{"formula": "zinc-blende GaP", "sg": "F-43m", "case": "Cd substituting for Ga next to Zn substituting for Ga, charge -1, spin 1/2, about Cs symmetry, nucleus: P with 2 Ga at 2.31 Å, 1 Zn at 2.36 Å and 1 Cd at 2.55 Å, with the most spin", "xc": "HSE06", "remark": "the isotropic part lacks core polarization", "smallest-magnitude principal value of the ³¹P hyperfine tensor [MHz]": -56.1, "intermediate-magnitude principal value of the ³¹P hyperfine tensor [MHz]": -58.4, "³¹P A-tensor principal component of greatest magnitude [MHz]": 309}